Crystal; Symmetry; System; Functional; Γ_4ph/Γ_total of heat-carrying modes (300 K, BTE, HSE06) [%]; Phonon mean-free-path at a normalised accumulated thermal conductivity of 0.5 at 300 K (Peierls–Boltzmann equation, HSE06) [nm]
MgFeGaO4; Imma; temperature: 300; HSE06; 4.1; 150.2
Ba6YMn(BO3)6; P-1; temperature: 300; HSE06; 6.7; 36.6
MnIrO4; I4_1md; temperature: 300; HSE06; 2.0; 184.6
BiMnO3; C2/c; temperature: 300; HSE06; 15.7; 16.2
strontium dialuminate (SrAl4O7); Pnma; temperature: 300; HSE06; 7.7; 8.0
LiNiMnO4; Imma; temperature: 300; HSE06; 2.5; 65.6
tetradymite-type Sb2Te2Se; R-3m; temperature: 300; HSE06+D3; 9.0; 21.7
MgFeCrO4; Imma; temperature: 300; HSE06; 3.1; 180.6
double perovskite strontium copper tellurate; -; temperature: 300; HSE06; 19.1; 6.3
Zn2NiSeO6; R3; temperature: 300, grain: 20; HSE06; 9.0; 41.9
InCrTeO6; P321; temperature: 300; HSE06; 2.3; 117.3
Li2EuGeSe4; I-42m; temperature: 300; HSE06; 10.5; 14.5